First-principles data

Formula; System; Method; Remark; Result
bare W(110) surface; N atom (bonded to 2 C and Hf, and to W of the surface) of intact adsorbed HfCp(NMe2)3, surface coverage 0.88 nm⁻²; PBEsol ΔSCF on r2SCAN+rVV10 geometries; "not checked against measurements; partly dissociated, with a bond stretched by over 18%"; core-level N 1s binding-energy shift (relative to N bonded to 2 C and Hf in gaseous HfCp(NMe2)3, a mean over 3 such atoms, after adding the adsorbate-free surface's work function) 0.50 eV
wurtzite gallium mononitride; substitutional Be impurity at the Ga site paired with a substitutional Al impurity at the Ga site, charge -1, atom: N with 1 Be at 1.85 Å, 1 Al at 1.88 Å and 2 Ga at 1.93 Å, 1.9 Å from the defect; r2SCAN ΔSCF; such values missed their lab check; "ΔBE(N 1s) vs. defect-free bulk -0.94 eV; N 1s BE shift due to initial-state effects, relative to the perfect lattice -1.12 eV; screening contribution to the N 1s binding-energy shift with respect to the pristine crystal 0.18 eV"
bare α-Al2O3(0001); "N atom (bonded to 2 C and Zr, and to Al of the surface; one of 2 alike) of intact adsorbed ZrCp(NMe2)3, coverage 0.73 per nm²"; HSE06 ΔSCF on r2SCAN+rVV10 geometries; "not checked against measurements; partly dissociated, with a bond stretched by over 18%; at best metastable, as a reacted form is lower"; N 1s core-level binding-energy shift relative to N bonded to 2 C and Zr in gaseous ZrCp(NMe2)3, averaged over 3 such atoms 0.54 eV
bare Ta(110) surface; "N atom (in C4H12NSi; bonded to 2 C and Si, and to Ta of the surface) of reacted SiMe2(NMe2)2 (split into C4H12NSi (on Ta), C2H5N (on Ta) and H (on Ta)), surface coverage 0.81 nm⁻²"; r2SCAN ΔSCF on r2SCAN+rVV10 geometries; "not checked against measurements; other products may be lower"; "EB(N 1s) + Φ(adsorbate-free surface) − EB(N 1s, N bonded to 2 C and Si in SiMe2(NMe2)2 gas) 0.32 eV; initial-state part of the N 1s shift (relative to N bonded to 2 C and Si in gaseous SiMe2(NMe2)2, after adding the adsorbate-free surface's work function) 2.90 eV; final-state (screening) part of the N 1s shift (relative to N bonded to 2 C and Si in gaseous SiMe2(NMe2)2, after adding the adsorbate-free surface's work function) -2.58 eV"
F/Si(100)-(2×1) (1 ML, one F per dimer atom); "N atom (in C9H17HfN2; bonded to 2 C and Hf; one of 2 alike) of reacted HfCp(NMe2)3 (split into C9H17FHfN2 (with F from the slab, with no bond to the surface) and C2H6N (on Si)), surface coverage 0.85 nm⁻²"; r2SCAN ΔSCF on r2SCAN+rVV10 geometries; "not checked against measurements; other products may be lower"; "N 1s binding-energy shift relative to gas-phase HfCp(NMe2)3 (N bonded to 2 C and Hf), averaged over 3 atoms of this kind 0.56 eV; initial-state N 1s binding energy shift vs. N bonded to 2 C and Hf in gas-phase HfCp(NMe2)3, mean of 3 such atoms 1.43 eV; final-state effect in the N 1s core-level binding energy shift with respect to N coordinated to 2 C and Hf in gas-phase (C5H5)Hf(NMe2)3, averaged over 3 such atoms -0.87 eV"
am-SiO2 with a surface OH concentration of 4.1 per nm²; "N atom (in a molecule with no bond to the surface; bonded to H and 2 C; accepting an H bond from O) of intact adsorbed HNEt2, surface coverage 0.69 nm⁻²"; PBEsol ΔSCF on r2SCAN+rVV10 geometries; "not checked against measurements; one small patch, and a learned potential made the glass; the surface is metastable, as it has a lower form; at best metastable, as a reacted form is lower"; core-level N 1s binding-energy shift (relative to N bonded to H and 2 C in gaseous HNEt2) 0.61 eV
bare Si0.5Ge0.5(100), with buckled dimers (p(2×2)); N atom (bonded to 2 H and N) of intact adsorbed N2H4, coverage 0.82 per nm²; HSE06 ΔSCF on r2SCAN+rVV10 geometries; "not checked against measurements; one random arrangement of the alloy; less sure, as electrons probably drifted into a level that the hole pulls down"; N 1s binding energy shift relative to N bonded to 2 H and N in gas-phase N2H4 -0.50 eV
amorphous HfO2 with 6.7 OH per nm²; "N atom (in C4H12HfN2; bonded to 2 C and Hf) of the adsorbed product of the step O-H* + O-Hf(NMe2)3* → (O)2Hf(NMe2)2* + HNMe2 (earlier: Hf(NMe2)4 binds at O-H and loses NMe2 as HNMe2), coverage 0.84 per nm²"; r2SCAN ΔSCF on r2SCAN+rVV10 geometries; "not checked against measurements; one small patch, and a learned potential made the glass; the product may have lower forms"; "N 1s ΔBE (ref.: N bound to 2 C and 1 Hf in gaseous Hf[N(CH3)2]4) -0.91 eV; initial-state contribution to the N 1s core-level shift relative to N bonded to 2 C and Hf in gas-phase Hf(NMe2)4 -0.04 eV; final-state relaxation part of the N 1s chemical shift relative to N bonded to 2 C and one Hf in an isolated Hf(NMe2)4 molecule -0.87 eV"